Relaxed structures from a DFT study of a vacancy of Zr in ZrSiO4 (I41/amd)

They can include metastable forms and reference structures, such as a clean host or a free molecule. Learned potentials proposed many of the starting structures, and made any amorphous part.

A periodic cell (O120Si30Zr29, charge -1, net moment 1 μB), relaxed in HSE06:
179
Lattice="-9.9342 3.3114 -8.982 3.3114 9.9342 8.982 9.9342 -3.3114 -8.982" pbc="T T T"
O 0.001 0.535 -16.816
Si 0.006 1.681 -15.721
O 1.214 1.649 -14.609
O -1.214 1.685 -14.627
Zr -3.296 1.648 -14.228
O 3.459 -0.415 -13.754
O -0.024 3.753 -13.151
Zr -0.007 1.65 -12.751
O -4.523 1.632 -12.318
O 2.097 1.644 -12.293
O -2.094 1.653 -12.309
O 2.085 4.891 -11.708
Zr 6.656 -1.658 -11.208
Si -3.309 1.644 -11.235
Si 3.31 1.663 -11.213
Zr -0.012 4.977 -11.233
O 0.009 0.436 -10.831
O -6.606 2.878 -10.823
O 0 2.869 -10.818
O 3.317 6.931 -10.288
O -3.306 2.863 -10.16
O 3.323 0.448 -10.134
O 3.3 2.864 -10.11
Zr 3.297 5.015 -9.863
Si 0.014 1.652 -9.747
Si 6.61 1.669 -9.728
Zr -3.315 4.964 -9.733
O 5.402 5.024 -9.353
O 5.391 -1.65 -9.281
O 7.813 -1.632 -9.312
O -1.223 4.95 -9.314
O -5.394 4.954 -9.304
O 1.201 4.999 -9.348
O -1.197 1.643 -8.664
O 1.232 1.658 -8.668
O 5.387 1.695 -8.657
O 1.075 8.292 -8.555
Si 6.618 -1.645 -8.221
Zr -3.275 1.648 -8.235
Zr 3.311 1.667 -8.234
Si -6.618 4.96 -8.239
Si 0.004 4.955 -8.246
O 3.301 4.216 -7.861
O 3.311 -0.4 -7.807
O -3.307 3.742 -7.814
O -3.318 6.175 -7.81
O 6.617 -0.418 -7.152
O -6.623 3.731 -7.175
O 0.022 3.733 -7.176
O 6.587 3.792 -7.155
O -6.627 6.168 -7.159
O 6.587 6.231 -7.2
O 2.926 6.736 -7.203
O -0.035 6.144 -7.142
Zr -0.004 8.252 -6.835
Zr 0.008 1.658 -6.727
Zr 6.629 1.678 -6.735
Si -3.32 4.958 -6.737
Si 3.219 5.187 -6.59
O -4.483 1.65 -6.324
O -2.07 1.655 -6.31
O 2.119 1.739 -6.338
O 4.517 1.731 -6.347
O 8.7 1.707 -6.297
O 2.289 7.675 -6.307
O -4.525 8.272 -6.311
O -2.09 8.283 -6.34
O 4.791 8.316 -6.065
O -2.111 4.944 -5.654
O -4.535 4.966 -5.661
O 8.706 4.975 -5.663
O 4.503 5.081 -5.613
O 2.057 4.907 -5.52
Si -3.296 8.271 -5.253
Si -3.286 1.654 -5.23
Si 3.323 1.693 -5.242
Si 9.926 1.669 -5.234
Zr -6.63 4.957 -5.237
Zr -0.033 4.952 -5.205
Zr 6.616 4.984 -5.223
Si 3.492 8.19 -5.208
O -6.628 7.043 -4.86
O 0.12 9.453 -4.864
O 0.029 0.442 -4.814
O 6.606 0.451 -4.826
O -0.012 2.862 -4.828
O 6.603 2.883 -4.818
O -0.003 7.029 -4.809
O 6.743 7.051 -4.774
O 3.317 0.449 -4.201
O -3.316 2.873 -4.16
O -3.277 7.055 -4.177
O -3.299 9.49 -4.18
O 3.19 9.451 -4.233
O 3.36 2.883 -4.145
O 9.929 2.875 -4.146
O 3.412 7.038 -4.06
Si -6.619 8.25 -3.783
Si 0.031 8.259 -3.76
Si 0.009 1.658 -3.726
Si 6.611 1.661 -3.744
Zr -3.321 4.958 -3.74
Zr 3.3 4.957 -3.667
Zr 9.953 4.971 -3.722
Si 6.677 8.286 -3.723
O -1.232 4.939 -3.306
O 1.2 4.946 -3.258
O 7.84 4.946 -3.31
O -5.407 5.012 -3.303
O 5.412 4.956 -3.314
O 5.402 1.649 -2.663
O -1.232 1.686 -2.691
O 1.26 1.716 -2.708
O 7.829 1.662 -2.67
O -5.389 8.2 -2.73
O 1.223 8.239 -2.651
O -1.2 8.301 -2.69
O 5.426 8.32 -2.684
O 7.86 8.271 -2.615
Zr -3.294 8.27 -2.268
Zr 3.293 1.67 -2.246
Si -0.027 4.926 -2.204
Si 6.623 4.959 -2.237
Zr 3.312 8.273 -2.235
O -3.338 3.763 -1.816
O 3.324 3.754 -1.797
O 9.924 3.758 -1.822
O -3.304 6.193 -1.825
O 3.304 6.183 -1.777
O 9.926 6.181 -1.822
O -3.263 10.366 -1.847
O 6.594 3.743 -1.163
O -0.038 6.177 -1.162
O 6.59 6.184 -1.173
O 0.015 10.365 -1.174
O -0.032 3.731 -1.118
Zr 6.633 8.277 -0.753
Si -3.206 11.587 -0.806
Zr -0.003 1.515 -0.672
Si 3.298 4.964 -0.716
Si 9.911 4.97 -0.726
Zr 0 8.262 -0.748
O 2.121 1.66 -0.345
O -2.102 8.279 -0.333
O 2.099 8.286 -0.32
O 4.529 8.292 -0.33
O -2.126 4.989 0.346
O 2.085 4.968 0.35
O 8.622 4.961 0.287
O -4.514 11.54 0.268
O -2.051 11.593 0.307
O 4.512 4.96 0.352
Si -3.337 8.303 0.729
Zr -0.016 4.955 0.753
Zr 6.599 4.966 0.754
Si 3.316 8.284 0.756
O -0.005 7.074 1.166
O 6.608 7.087 1.159
O 0.002 9.499 1.169
O 0.009 2.975 1.268
O 3.316 7.067 1.827
O 9.916 7.086 1.849
O 3.324 9.503 1.828
Zr 3.296 4.965 2.246
Si -0.007 8.282 2.249
Si 6.623 8.298 2.235
Zr -3.266 11.606 2.297
O 1.216 5.005 2.689
O 1.211 8.283 3.322
O 5.407 8.291 3.309
O 7.836 8.284 3.313
Zr 3.305 8.277 3.768
O 3.319 6.165 4.145
O 0.015 10.373 4.824
Zr 6.604 8.281 5.198
O 2.108 8.247 5.645
O 4.542 8.226 5.637
Si 3.326 8.253 6.767
O 3.36 9.596 7.602

A periodic cell (O120Si30Zr29, charge +2, net moment 2 μB), relaxed in HSE06:
179
Lattice="-9.9342 3.3114 -8.982 3.3114 9.9342 8.982 9.9342 -3.3114 -8.982" pbc="T T T"
O 0.095 0.418 -16.697
Si 0.006 1.756 -15.665
O -1.223 1.654 -14.636
O 1.224 1.728 -14.616
Zr -3.324 1.66 -14.223
O 3.239 -0.482 -13.801
O -0.003 3.747 -13.136
Zr 0.007 1.639 -12.712
O -2.095 1.641 -12.287
O -4.531 1.711 -12.326
O 2.1 1.665 -12.29
O 2.133 5.034 -11.653
Zr 6.631 -1.629 -11.236
Si 3.319 1.641 -11.224
Si -3.334 1.662 -11.236
Zr -0.017 4.966 -11.238
O -6.726 2.84 -10.862
O 0.007 0.441 -10.826
O 0.029 2.877 -10.805
O 3.31 0.446 -10.134
O -3.348 2.856 -10.128
O 3.321 2.869 -10.125
Zr 3.364 4.891 -9.846
Si 0.015 1.654 -9.74
Si 6.616 1.659 -9.731
Zr -3.322 4.964 -9.72
O 7.853 -1.656 -9.302
O 5.415 -1.646 -9.317
O -5.439 4.897 -9.304
O -1.18 4.957 -9.318
O 5.42 5.005 -9.343
O 1.276 5.081 -9.342
O 1.255 8.19 -8.755
O -1.215 1.657 -8.668
O 1.227 1.67 -8.659
O 5.391 1.674 -8.659
Zr -3.268 1.655 -8.268
Si 0.054 5.003 -8.257
Si 6.626 -1.647 -8.239
Zr 3.319 1.62 -8.212
Si -6.653 4.901 -8.222
O 3.344 4.206 -7.859
O 3.322 -0.42 -7.824
O -3.33 3.724 -7.817
O -3.318 6.152 -7.827
O 6.617 -0.435 -7.159
O 0.058 3.785 -7.184
O 6.612 3.751 -7.154
O -6.621 6.129 -7.154
O 0.054 6.231 -7.192
O 3.708 6.733 -7.201
O -6.733 3.68 -7.134
O 6.583 6.169 -7.119
Zr 0.009 1.684 -6.739
Zr 6.633 1.66 -6.737
Si -3.311 4.947 -6.74
Zr -0.03 8.303 -6.688
Si 3.417 5.183 -6.583
O -4.522 1.637 -6.351
O 4.359 7.713 -6.358
O -2.1 1.675 -6.345
O 2.118 1.714 -6.346
O 4.517 1.724 -6.345
O 8.718 1.658 -6.315
O -4.548 8.239 -6.335
O -2.129 8.252 -6.346
O 1.87 8.37 -6.103
O -4.535 4.937 -5.671
O -2.087 4.958 -5.678
O 8.737 4.97 -5.654
O 2.129 5.07 -5.618
O 4.575 4.906 -5.515
Si -3.332 8.253 -5.263
Si -3.296 1.652 -5.25
Si 3.318 1.694 -5.242
Si 9.933 1.652 -5.238
Zr 6.652 4.925 -5.194
Zr -6.619 4.974 -5.237
Zr 0.019 4.999 -5.247
Si 3.152 8.209 -5.22
O 0.015 2.902 -4.875
O 6.61 0.438 -4.825
O -0.025 0.47 -4.817
O 6.637 2.856 -4.804
O 6.668 7.044 -4.781
O -6.643 7.059 -4.835
O -0.083 7.069 -4.791
O -0.138 9.532 -4.784
O 3.326 0.456 -4.199
O -3.353 2.874 -4.191
O 9.932 2.865 -4.159
O -3.312 7.044 -4.176
O -3.325 9.48 -4.217
O 3.461 9.468 -4.242
O 3.307 2.879 -4.142
O 3.233 7.046 -4.086
Si -0.007 1.713 -3.766
Zr -3.299 4.961 -3.751
Zr 9.964 4.958 -3.752
Si -6.612 8.291 -3.787
Si 6.613 1.637 -3.731
Zr 3.314 4.949 -3.668
Si -0.027 8.299 -3.736
Si 6.615 8.261 -3.706
O -5.409 4.965 -3.323
O -1.225 4.97 -3.328
O 1.204 4.971 -3.32
O 5.427 4.961 -3.27
O 7.866 4.954 -3.308
O 5.398 1.647 -2.652
O 7.828 1.625 -2.651
O -1.245 1.803 -2.723
O 1.218 1.756 -2.702
O -5.397 8.24 -2.705
O 1.213 8.341 -2.685
O 7.842 8.3 -2.657
O 5.409 8.238 -2.633
O -1.216 8.266 -2.632
Zr 3.293 1.631 -2.252
Zr -3.28 8.252 -2.281
Si -0.012 4.992 -2.249
Si 6.65 4.955 -2.224
Zr 3.309 8.261 -2.233
O -3.243 10.332 -1.975
O 3.298 3.726 -1.794
O 9.873 3.745 -1.843
O -3.32 3.755 -1.827
O -3.317 6.181 -1.827
O 3.305 6.17 -1.787
O 9.952 6.198 -1.831
O -0.01 3.795 -1.156
O 0 6.21 -1.171
O 6.657 6.172 -1.153
O -0.066 10.396 -1.151
O 6.644 3.737 -1.15
O -6.052 10.551 -1.132
Si -3.521 11.49 -0.907
Zr -0.016 1.702 -0.809
Si 9.849 4.969 -0.802
Si 3.303 4.945 -0.726
Zr -0.006 8.284 -0.743
Zr 6.628 8.26 -0.749
O 2.048 1.596 -0.3
O -2.094 8.291 -0.307
O 2.095 8.302 -0.334
O 4.529 8.289 -0.324
O -5.071 11.201 -0.288
O 4.523 4.947 0.337
O -2.108 4.974 0.333
O 2.089 4.952 0.348
O 8.714 4.98 0.327
O -2.543 11.56 0.365
Zr -0.006 4.995 0.747
Si 3.31 8.291 0.748
Zr 6.608 4.95 0.754
Si -3.319 8.283 0.754
O 6.625 7.068 1.149
O -0.011 2.894 1.172
O 0.019 7.082 1.173
O 0.001 9.517 1.178
O 3.303 7.071 1.818
O 9.955 7.057 1.802
O 3.316 9.512 1.825
Zr 3.302 4.956 2.228
Si 6.628 8.279 2.218
Si 0.017 8.293 2.252
Zr -3.23 11.53 2.354
O 1.212 4.968 2.67
O 1.23 8.293 3.341
O 5.411 8.287 3.28
O 7.844 8.287 3.289
Zr 3.329 8.286 3.727
O 3.345 6.187 4.126
O 0.016 10.374 4.807
Zr 6.637 8.276 5.161
O 4.548 8.37 5.58
O 2.13 8.139 5.738
Si 3.388 8.45 6.716
O 3.225 9.733 7.597

A periodic cell (O120Si30Zr29, charge +1, net moment 1 μB), relaxed in HSE06:
179
Lattice="-9.9342 3.3114 -8.982 3.3114 9.9342 8.982 9.9342 -3.3114 -8.982" pbc="T T T"
O 0.013 0.554 -16.836
Si -0.005 1.684 -15.725
O -1.212 1.661 -14.611
O 1.207 1.689 -14.618
Zr -3.295 1.657 -14.223
O 3.239 -0.484 -13.803
O 0.006 3.762 -13.136
Zr 0.004 1.645 -12.75
O -2.094 1.638 -12.281
O -4.527 1.704 -12.325
O 2.096 1.667 -12.293
O 2.136 5.041 -11.65
Zr 6.652 -1.622 -11.229
Si 3.314 1.642 -11.229
Si -3.334 1.654 -11.234
Zr -0.016 4.965 -11.238
O -6.725 2.837 -10.865
O 0.007 0.441 -10.829
O 0.03 2.882 -10.805
O 3.305 0.448 -10.137
O -3.345 2.849 -10.126
O 3.318 2.87 -10.128
Zr 3.364 4.891 -9.844
Si 0.016 1.655 -9.747
Si 6.609 1.663 -9.73
Zr -3.319 4.961 -9.719
O 5.39 -1.65 -9.302
O 7.808 -1.608 -9.33
O -5.4 4.896 -9.286
O -1.176 4.953 -9.315
O 5.417 5.005 -9.341
O 1.279 5.077 -9.335
O -1.213 1.656 -8.67
O 1.227 1.672 -8.66
O 5.382 1.678 -8.661
O 1.256 8.178 -8.741
Zr -3.261 1.651 -8.268
Si 0.055 5 -8.251
Si 6.616 -1.643 -8.238
Zr 3.316 1.619 -8.212
Si -6.633 4.909 -8.225
O 3.342 4.204 -7.855
O 3.321 -0.42 -7.823
O -3.318 3.72 -7.812
O -3.307 6.152 -7.822
O 6.613 -0.433 -7.153
O 0.058 3.781 -7.177
O 6.605 3.755 -7.151
O -6.62 6.134 -7.151
O 0.048 6.227 -7.187
O 3.708 6.727 -7.204
O -6.712 3.687 -7.139
O 6.582 6.173 -7.12
Zr 0.009 1.682 -6.727
Zr 6.637 1.66 -6.733
Si -3.312 4.944 -6.737
Zr -0.025 8.304 -6.687
Si 3.413 5.181 -6.579
O -4.524 1.636 -6.355
O 4.355 7.713 -6.365
O -2.101 1.67 -6.343
O 2.119 1.713 -6.346
O 4.516 1.726 -6.346
O 8.707 1.698 -6.298
O -4.547 8.235 -6.334
O -2.127 8.252 -6.347
O 1.855 8.325 -6.077
O -4.539 4.94 -5.672
O -2.089 4.953 -5.671
O 8.736 4.967 -5.655
O 2.126 5.069 -5.614
O 4.574 4.906 -5.513
Si -3.3 1.65 -5.25
Si -3.331 8.25 -5.263
Si 3.32 1.693 -5.24
Si 9.933 1.665 -5.237
Zr 6.652 4.926 -5.194
Zr -6.648 4.972 -5.246
Zr 0.014 4.986 -5.231
Si 3.153 8.199 -5.219
O 0.017 2.887 -4.864
O 6.612 0.439 -4.822
O -0.023 0.462 -4.814
O 6.628 2.86 -4.798
O 6.668 7.045 -4.784
O -6.653 7.059 -4.833
O -0.101 7.054 -4.781
O -0.135 9.523 -4.782
O 3.332 0.451 -4.206
O -3.361 2.875 -4.197
O -3.308 7.043 -4.176
O -3.322 9.477 -4.218
O 3.456 9.455 -4.238
O 3.311 2.882 -4.145
O 9.93 2.873 -4.148
O 3.247 7.038 -4.084
Zr -3.307 4.956 -3.751
Zr 9.966 4.961 -3.751
Si -6.611 8.291 -3.787
Si 6.61 1.637 -3.728
Si -0.007 1.698 -3.739
Zr 3.313 4.948 -3.662
Si -0.028 8.289 -3.735
Si 6.619 8.261 -3.707
O -1.228 4.942 -3.316
O 1.201 4.949 -3.309
O -5.415 4.968 -3.326
O 5.431 4.964 -3.271
O 7.867 4.954 -3.307
O 7.83 1.626 -2.652
O 1.235 1.735 -2.706
O -1.266 1.786 -2.734
O -5.396 8.233 -2.707
O 1.213 8.329 -2.686
O 7.844 8.298 -2.656
O 5.4 1.645 -2.647
O 5.411 8.238 -2.636
O -1.216 8.265 -2.629
Zr -3.279 8.252 -2.282
Zr 3.276 1.639 -2.244
Si -0.015 4.95 -2.23
Si 6.653 4.954 -2.223
Zr 3.311 8.269 -2.237
O -3.243 10.329 -1.976
O 3.32 3.741 -1.8
O 9.879 3.746 -1.836
O -3.343 3.767 -1.833
O -3.32 6.186 -1.825
O 3.306 6.178 -1.783
O 9.958 6.197 -1.831
O -0.004 6.195 -1.179
O 6.656 6.17 -1.152
O 6.65 3.737 -1.149
O -0.009 3.766 -1.127
O -0.065 10.388 -1.149
O -6.054 10.535 -1.142
Si -3.529 11.488 -0.912
Si 9.859 4.973 -0.798
Zr 6.63 8.26 -0.753
Zr -0.005 1.624 -0.664
Si 3.309 4.953 -0.724
Zr -0.006 8.266 -0.742
O 2.117 1.651 -0.345
O -2.096 8.291 -0.306
O 2.094 8.305 -0.334
O 4.529 8.293 -0.326
O -5.078 11.19 -0.297
O -2.12 4.981 0.337
O 4.53 4.95 0.338
O 8.717 4.984 0.325
O 2.099 4.96 0.351
O -2.555 11.558 0.363
Zr -0.008 4.973 0.75
Si 3.311 8.294 0.746
Zr 6.612 4.949 0.755
Si -3.321 8.285 0.756
O 0.017 7.087 1.166
O 6.62 7.066 1.15
O -0.001 9.518 1.18
O -0.017 2.982 1.257
O 3.309 7.075 1.816
O 9.952 7.06 1.804
O 3.317 9.514 1.823
Zr 3.297 4.957 2.229
Si 0.016 8.291 2.25
Si 6.635 8.278 2.218
Zr -3.235 11.539 2.35
O 1.221 5.008 2.684
O 1.23 8.291 3.337
O 5.415 8.288 3.277
O 7.85 8.283 3.287
Zr 3.332 8.286 3.723
O 3.357 6.185 4.125
O 0.007 10.367 4.799
Zr 6.645 8.279 5.156
O 4.554 8.348 5.571
O 2.133 8.117 5.722
Si 3.389 8.433 6.701
O 3.217 9.72 7.555

A periodic cell (O120Si30Zr29, charge +2, net moment 2 μB), relaxed in HSE06:
179
Lattice="-9.9342 3.3114 -8.982 3.3114 9.9342 8.982 9.9342 -3.3114 -8.982" pbc="T T T"
O -0.02 0.445 -16.734
Si -0.001 1.768 -15.675
O -1.227 1.692 -14.641
O 1.225 1.691 -14.644
Zr -3.328 1.661 -14.22
O 3.258 -0.456 -13.8
O -0.009 3.76 -13.159
Zr -0.013 1.677 -12.706
O 2.086 1.642 -12.305
O -4.548 1.683 -12.289
O -2.107 1.67 -12.313
O 2.089 4.934 -11.645
Zr 6.637 -1.647 -11.25
Si 3.31 1.592 -11.257
Zr -0.034 4.965 -11.266
Si -3.315 1.671 -11.227
O -0.005 0.467 -10.8
O -6.653 2.836 -10.775
O 0.01 2.894 -10.81
O 3.312 0.399 -10.165
O 3.317 2.819 -10.167
O -3.29 2.894 -10.162
O 2.961 7.15 -10.106
Zr 3.285 4.788 -9.798
Si 0.007 1.681 -9.728
Si 6.625 1.653 -9.744
Zr -3.283 4.965 -9.721
O 5.43 -1.685 -9.327
O 7.871 -1.684 -9.297
O -5.408 4.956 -9.284
O -1.165 4.973 -9.331
O 1.292 5.016 -9.258
O 5.288 5.028 -9.245
O 2.648 7.66 -8.828
O 5.4 1.637 -8.684
O 1.237 1.67 -8.68
O 1.288 8.078 -8.741
O -1.199 1.674 -8.649
Zr 3.319 1.529 -8.27
Si 6.636 -1.686 -8.237
Zr -3.291 1.664 -8.239
Si -6.613 4.958 -8.19
Si 0.032 4.982 -8.224
O 3.314 -0.513 -7.852
O -3.285 3.76 -7.82
O -3.284 6.178 -7.816
O 3.308 3.721 -7.731
O 6.628 -0.465 -7.165
O 6.546 3.727 -7.162
O 0.04 3.752 -7.169
O -6.585 3.755 -7.119
O -6.618 6.184 -7.138
O -0.033 6.187 -7.139
O 6.679 6.152 -7.135
Zr 6.638 1.633 -6.758
Zr -0.007 1.653 -6.748
Si -3.298 4.965 -6.734
Zr 0.015 8.262 -6.666
O 2.093 1.472 -6.398
O 4.536 1.47 -6.398
O -4.505 1.664 -6.335
O -2.076 1.655 -6.308
O 8.717 1.661 -6.33
O -4.526 8.274 -6.321
O -2.099 8.274 -6.316
Si 3.311 4.263 -6.225
O 1.991 8.249 -6.191
O 4.587 8.422 -6.097
O -4.516 4.977 -5.66
O -2.092 4.959 -5.651
O 8.722 4.953 -5.668
O 2.067 5.11 -5.676
O 4.548 5.123 -5.674
Si 3.314 1.562 -5.351
Si 9.936 1.662 -5.262
Si -3.303 1.663 -5.247
Zr -6.604 4.956 -5.24
Zr -0.005 4.987 -5.239
Zr 6.628 4.974 -5.243
Si -3.316 8.279 -5.24
Si 3.191 8.323 -5.191
O 0.065 2.883 -4.869
O 3.319 3.144 -4.888
O 0.036 0.443 -4.783
O 6.604 0.438 -4.819
O 6.57 2.866 -4.836
O 6.631 7.045 -4.82
O -6.61 7.058 -4.813
O -0.061 7.072 -4.778
O -0.051 9.514 -4.787
O -3.324 2.877 -4.171
O 9.94 2.869 -4.183
O -3.32 9.5 -4.159
O 3.309 0.587 -4.084
O -3.324 7.075 -4.15
O 3.299 7.128 -4.087
O 3.276 9.539 -4.129
Si 0.042 1.701 -3.753
Zr 9.929 4.972 -3.794
Si -6.636 8.282 -3.759
Si 6.584 1.661 -3.748
Zr -3.299 4.966 -3.749
Zr 3.315 5.138 -3.66
Si -0.023 8.296 -3.714
Si 6.612 8.256 -3.745
O -5.407 4.934 -3.334
O -1.209 4.971 -3.324
O 1.231 4.997 -3.312
O 5.4 4.964 -3.298
O 7.842 4.958 -3.333
O 5.364 1.696 -2.667
O 7.812 1.659 -2.679
O -1.198 1.775 -2.706
O 1.287 1.8 -2.703
O 1.203 8.293 -2.651
O 5.406 8.251 -2.651
O 7.84 8.268 -2.675
O -5.45 8.314 -2.634
O -1.235 8.301 -2.634
Si 6.638 4.947 -2.247
Si 0.003 4.997 -2.248
Zr -3.311 8.282 -2.243
Zr 3.305 8.327 -2.196
Zr 3.309 1.57 -2.114
O 3.321 3.733 -1.9
O 9.913 3.728 -1.891
O 9.988 6.171 -1.851
O -3.295 3.749 -1.837
O -3.344 6.189 -1.827
O 3.324 6.182 -1.787
O -3.314 10.362 -1.82
O 6.669 3.739 -1.162
O 0.009 3.792 -1.165
O -0.004 6.213 -1.173
O 6.657 6.154 -1.157
O 0.017 10.387 -1.175
Zr -0.006 1.702 -0.798
Si 3.331 4.917 -0.756
Si 9.932 4.929 -0.833
Zr 6.635 8.225 -0.759
Zr -0.024 8.301 -0.74
Si -3.315 11.548 -0.694
O 2.088 1.626 -0.273
O -2.172 8.253 -0.336
O 2.091 8.29 -0.323
O 4.525 8.285 -0.323
O 2.114 4.929 0.314
O 4.552 4.911 0.311
O -2.098 4.972 0.321
O 8.835 4.982 0.339
O -2.015 11.594 0.291
O -4.429 11.523 0.447
Zr 0.006 4.999 0.727
Zr 6.648 4.947 0.753
Si -3.374 8.27 0.761
Si 3.308 8.277 0.754
O -0.003 2.908 1.162
O 6.622 7.022 1.187
O -0.01 7.074 1.153
O -0.013 9.5 1.155
O 9.968 7.034 1.825
O 3.323 7.056 1.821
O 3.3 9.489 1.835
Zr 3.318 4.962 2.238
Si -0.005 8.287 2.229
Zr -3.263 11.563 2.179
Si 6.615 8.243 2.255
O 1.22 4.97 2.648
O 1.215 8.285 3.298
O 5.411 8.3 3.35
O 7.823 8.292 3.339
Zr 3.302 8.281 3.735
O 3.296 6.183 4.153
O 0.006 10.382 4.813
Zr 6.616 8.256 5.269
O 2.086 8.29 5.616
O 4.517 8.19 5.713
Si 3.27 8.439 6.711
O 3.321 9.719 7.6

A periodic cell (O120Si30Zr29), relaxed in HSE06:
179
Lattice="-9.9342 3.3114 -8.982 3.3114 9.9342 8.982 9.9342 -3.3114 -8.982" pbc="T T T"
O -0.033 0.577 -16.852
Si -0.005 1.693 -15.727
O -1.216 1.686 -14.623
O 1.209 1.675 -14.627
Zr -3.295 1.659 -14.221
O 3.354 -0.411 -13.744
O -0.007 3.769 -13.156
Zr -0.01 1.651 -12.748
O -4.537 1.686 -12.294
O -2.104 1.668 -12.312
O 2.085 1.654 -12.297
O 2.094 4.942 -11.643
Si 3.31 1.607 -11.255
Zr -0.036 4.956 -11.272
Zr 6.653 -1.638 -11.242
Si -3.31 1.667 -11.226
O -0.015 0.467 -10.803
O -6.64 2.839 -10.81
O 0.003 2.899 -10.806
O 3.312 0.412 -10.164
O 3.306 2.831 -10.158
O -3.278 2.898 -10.17
O 2.967 7.146 -10.107
Zr 3.287 4.8 -9.794
Si -0.01 1.682 -9.732
Si 6.618 1.662 -9.741
Zr -3.286 4.958 -9.719
O 5.399 -1.689 -9.3
O 7.809 -1.624 -9.337
O -5.386 4.948 -9.275
O -1.16 4.976 -9.328
O 1.299 5.017 -9.244
O 5.286 5.034 -9.245
O 2.668 7.688 -8.835
O 5.389 1.647 -8.687
O 1.224 1.669 -8.684
O 1.295 8.053 -8.735
O -1.212 1.672 -8.645
Zr 3.306 1.534 -8.271
Si 6.623 -1.677 -8.233
Zr -3.335 1.661 -8.223
Si -6.607 4.96 -8.195
Si 0.033 4.983 -8.216
O 3.308 -0.507 -7.852
O -3.279 3.763 -7.817
O -3.277 6.179 -7.811
O 3.306 3.725 -7.723
O 6.627 -0.455 -7.159
O 0.034 3.749 -7.165
O 6.542 3.731 -7.167
O -6.61 3.757 -7.126
O -6.612 6.186 -7.142
O -0.032 6.182 -7.127
O 6.668 6.154 -7.128
Zr 6.64 1.642 -6.754
Zr -0.035 1.651 -6.741
Si -3.303 4.965 -6.73
Zr 0.067 8.268 -6.649
O 2.081 1.475 -6.402
O 4.528 1.477 -6.405
O -4.545 1.66 -6.345
O -2.102 1.651 -6.299
O 8.708 1.697 -6.314
O -4.521 8.268 -6.321
O -2.092 8.27 -6.323
Si 3.309 4.258 -6.214
O 1.968 8.256 -6.127
O 4.632 8.253 -6.093
O 8.724 4.943 -5.667
O -4.52 4.986 -5.66
O 2.062 5.103 -5.67
O 4.548 5.109 -5.659
O -2.095 4.954 -5.646
Si 3.305 1.559 -5.357
Si -3.353 1.66 -5.255
Si 9.938 1.667 -5.261
Si 3.297 8.305 -5.254
Zr -6.631 4.936 -5.239
Zr -0.01 4.978 -5.224
Zr 6.63 4.999 -5.237
Si -3.305 8.274 -5.247
O 0.047 2.871 -4.866
O 3.311 3.136 -4.885
O 0.028 0.435 -4.783
O 6.604 0.447 -4.818
O 6.563 2.876 -4.835
O 6.683 7.033 -4.774
O -6.615 7.059 -4.814
O -0.077 7.058 -4.763
O -0.07 9.514 -4.775
O -3.347 2.877 -4.173
O 9.943 2.873 -4.176
O -3.315 7.075 -4.151
O -3.314 9.498 -4.172
O 3.321 0.574 -4.103
O 3.284 7.123 -4.078
O 3.289 9.52 -4.136
Zr 9.932 4.975 -3.792
Si -6.634 8.282 -3.762
Si 0.036 1.69 -3.733
Si 6.581 1.669 -3.749
Zr -3.31 4.961 -3.748
Zr 3.313 5.158 -3.655
Si -0.022 8.29 -3.712
Si 6.64 8.274 -3.741
O -1.214 4.944 -3.312
O 7.851 4.942 -3.322
O -5.401 4.979 -3.318
O 1.225 4.972 -3.302
O 5.406 4.968 -3.291
O 5.365 1.702 -2.668
O 7.813 1.667 -2.681
O -1.216 1.76 -2.713
O 1.314 1.794 -2.738
O 5.418 8.261 -2.656
O -5.447 8.315 -2.636
O -1.235 8.294 -2.631
O 1.196 8.289 -2.644
O 7.848 8.264 -2.641
Zr -3.305 8.287 -2.25
Si 6.643 4.945 -2.242
Si -0.001 4.957 -2.229
Zr 3.308 8.337 -2.236
Zr 3.293 1.582 -2.121
O 3.338 3.748 -1.9
O 9.923 3.724 -1.888
O -3.287 10.361 -1.855
O -3.318 3.766 -1.842
O -3.339 6.201 -1.821
O 3.328 6.192 -1.779
O 10.003 6.167 -1.848
O 6.674 3.736 -1.157
O 6.661 6.15 -1.152
O -0.008 6.198 -1.18
O 0.018 10.379 -1.18
O 0.008 3.765 -1.135
Si 3.341 4.925 -0.753
Si 9.945 4.927 -0.83
Zr 6.633 8.227 -0.767
Zr -0.015 1.626 -0.652
Zr -0.019 8.29 -0.741
Si -3.293 11.55 -0.727
O 2.133 1.674 -0.312
O -2.176 8.264 -0.335
O 2.089 8.288 -0.327
O 4.527 8.291 -0.33
O -1.999 11.606 0.242
O 2.127 4.938 0.319
O 4.563 4.914 0.313
O -2.11 4.977 0.325
O 8.845 4.981 0.335
O -4.438 11.502 0.363
Zr 0.008 4.977 0.732
Si 3.309 8.278 0.742
Zr 6.665 4.946 0.758
Si -3.376 8.28 0.764
O -0.011 7.074 1.148
O 0.002 2.99 1.249
O 6.616 7.021 1.19
O -0.015 9.494 1.154
O 9.967 7.043 1.829
O 3.331 7.059 1.815
O 3.297 9.489 1.828
Zr 3.318 4.956 2.238
Si -0.008 8.281 2.226
Zr -3.451 11.573 2.195
Si 6.622 8.245 2.25
O 1.229 5.006 2.662
O 1.215 8.283 3.293
O 5.415 8.304 3.341
O 7.831 8.294 3.331
Zr 3.306 8.28 3.727
O 3.308 6.182 4.15
O -0.017 10.377 4.809
Zr 6.632 8.263 5.255
O 2.091 8.264 5.604
O 4.524 8.168 5.696
Si 3.28 8.421 6.695
O 3.326 9.714 7.548
